Calculated properties

Calculations on a polar o-phase (Pca21) Hf₀.₅Zr₀.₅O₂ (111) film with 5 layers of metal ions and vacuum on both sides (polar axis c, Hf and Zr in alternate planes, at +3% biaxial strain, with 1 × (OH⁻ added on the positive face and H⁺ added on the negative face) per 48 Å² cell) with r²SCAN+rVV10 (remark: not checked against measurements) yield an effective coordination number in cation layer 1 (counted from the polarization's positive face) of 5.7, an effective coordination number in cation layer 2 (counted from the polarization's positive face) of 6.5, an effective coordination number in cation layer 3 (counted from the polarization's positive face) of 6.6, an effective coordination number in cation layer 4 (counted from the polarization's positive face) of 6.6 and an effective coordination number in cation layer 5 (counted from the polarization's positive face) of 5.6.
With r²SCAN+rVV10, we obtain for a free-standing (111) slab of cubic (Fm-3m) HfO₂ with 4 cation layers (clean surface, symmetry-constrained) (remark: not checked against measurements; keeps its phase only while its symmetry is held) an effective coordination number in cation layer 1 (counted from the surface, mean of both faces) of 7.0 and an effective coordination number in cation layer 2 (counted from the surface, mean of both faces) of 8.0.
With r²SCAN+rVV10, we obtain for a free-standing (111) film of 2 cation layers cut from polar orthorhombic (Pca21) ZrO2 (polar axis c, bare) (remark: not checked against measurements) an effective coordination number in cation layer 1 (counted from the polarization's positive face) of 5.5 and an effective coordination number in cation layer 2 (counted from the polarization's positive face) of 5.7.
Calculations on an unsupported (100) thin film of I41/amd anatase TiO₂ with a thickness of 12 metal-atom layers (uncovered surfaces) with r²SCAN+rVV10 (remark: not checked against measurements) yield an effective coordination number in cation layer 1 (counted from the face with the higher vacuum level) of 4.5, an effective coordination number in cation layer 2 (counted from the face with the higher vacuum level) of 5.7, an effective coordination number in cation layer 3 (counted from the face with the higher vacuum level) of 5.9, an effective coordination number in cation layer 4 (counted from the face with the higher vacuum level) of 6.0, an effective coordination number in cation layer 5 (counted from the face with the higher vacuum level) of 5.9 and an effective coordination number in cation layer 6 (counted from the face with the higher vacuum level) of 6.0.
Calculations on a free-standing (0001) film of 6 cation layers cut from wurtzite (P63mc) AlN (2×2 cell, with 4 × (NH2⁻ added on the positive face and H⁺ added on the negative face) per 33 Å² cell) with r²SCAN+rVV10 (remark: not checked against measurements) yield an effective coordination number in cation layer 1 (counted from the polarization's positive face) of 4.0, an effective coordination number in cation layer 2 (counted from the polarization's positive face) of 4.0, an effective coordination number in cation layer 3 (counted from the polarization's positive face) of 4.0, an effective coordination number in cation layer 4 (counted from the polarization's positive face) of 4.0, an effective coordination number in cation layer 5 (counted from the polarization's positive face) of 4.0 and an effective coordination number in cation layer 6 (counted from the polarization's positive face) of 4.0.
With r²SCAN+rVV10, we obtain for a free-standing (01-11) film of 6 cation layers cut from hexagonal (P-3m1) La2O3 (clean slab, indexed to a 3.9 × 3.9 × 6.1 Å bulk cell) (remark: not checked against measurements) an effective coordination number in cation layer 1 (counted from the surface, mean of both faces) of 5.0, an effective coordination number in cation layer 2 (counted from the surface, mean of both faces) of 6.0 and an effective coordination number in cation layer 3 (counted from the surface, mean of both faces) of 5.9.
Calculations on a free-standing fluorite (Fm-3m) CeO₂(100) slab with 5 cation layers (uncovered surfaces) with r²SCAN+rVV10 (remark: not checked against measurements) yield an effective coordination number in cation layer 1 (counted from the surface, mean of both faces) of 5.3, an effective coordination number in cation layer 2 (counted from the surface, mean of both faces) of 7.4 and an effective coordination number in cation layer 3 (counted from the surface, mean of both faces) of 7.7.
Calculations on a free-standing (0001) film of 10 cation layers cut from layered hexagonal (P63/mmc) GaN (indexed on a 3.3 × 3.3 × 4.7 Å cell, bare) with r²SCAN+rVV10 (remark: not checked against measurements) yield an effective coordination number in cation layer 1 (counted from the surface, mean of both faces) of 3.4, an effective coordination number in cation layer 2 (counted from the surface, mean of both faces) of 3.5, an effective coordination number in cation layer 3 (counted from the surface, mean of both faces) of 3.5, an effective coordination number in cation layer 4 (counted from the surface, mean of both faces) of 3.5 and an effective coordination number in cation layer 5 (counted from the surface, mean of both faces) of 3.5.
Calculations on a free-standing (110) film of 10 cation layers cut from rock salt (Fm-3m) ZnO (bare) with r²SCAN+rVV10 (remark: not checked against measurements) yield an effective coordination number in cation layer 1 (counted from the surface, mean of both faces) of 3.9, an effective coordination number in cation layer 2 (counted from the surface, mean of both faces) of 5.8, an effective coordination number in cation layer 3 (counted from the surface, mean of both faces) of 6.0, an effective coordination number in cation layer 4 (counted from the surface, mean of both faces) of 6.0 and an effective coordination number in cation layer 5 (counted from the surface, mean of both faces) of 6.0.